Simulation summary

According to r2SCAN meta-GGA, NiAgRu6 (space group P2/m, No. 10) has a density of states within about 0.2 eV of the Fermi level of 0.939 states/eV per atom, a shear modulus (Hill average) of 138.4 GPa, a Young's modulus (Hill average) of 353.6 GPa, a Poisson's ratio (Hill average) of 0.278, a longitudinal speed of sound in a polycrystal of 6.188 km/s and a transverse speed of sound in a polycrystal of 3.432 km/s.